Computed values

compound & system & theory & result \\
\hline
the gas-phase protolysis Pt(CH3O)F5 + CH3OH → Pt(CH3O)2F4 + HF & - & ωB97X-D3(BJ) & newly formed Pt–O bond distance in product 1 1.94 Å; Mayer bond order of the new Pt-O bond in the first product 0.78; charge on Pt in the first product from Hirshfeld population analysis 0.80 e; interatomic distance R(H-F) of the newly created bond in the second product 0.93 Å; MBO(H–F) for the new bond in the second product 0.97 \\
intermediate of the gas-phase ligand exchange Pt(acac)2 + AlI3 → Pt(acac)I + Al(acac)I2 & singlet, with both the old and the new bonds, off the path; acac: acetylacetonate & ωB97X-D3(BJ) & length of the Pt–O bond that is cleaved in the reaction 2.06 Å; Pt–O Mayer BO (bond cleaved in the reaction) 0.35; length of the Al–I bond that is cleaved in the reaction 2.86 Å; Al–I Mayer BO (bond cleaved in the reaction) 0.51; Pt-I internuclear distance for the bond formed in going from reactants to products 2.55 Å; platinum-iodine bond order from Mayer analysis for the bond that the reaction forms 0.77 \\